First-principles data

Co2FeSi (space group Fm-3m), (110) surface, 7.8 Å film; PBEsol; net magnetic moment μ 1.2 μB per atom
intermetallic Mn$_3$Al(110) surface (space group #225), 4.0 Å thick film; PBE (remark: not the ground state; doubtful: the cells may be in different spin or electronic states, so their differences needn't come from the stated change); net magnetic moment μ 0.7 μB per atom
CrTe (space group Fm-3m), (001) surface, 8.6 Å film; r2SCAN+rVV10; net magnetic moment μ 2.0 μB per atom
Sr2SbVO6 (space group Amm2); HSEsol; net magnetic moment μ 0.1 μB per atom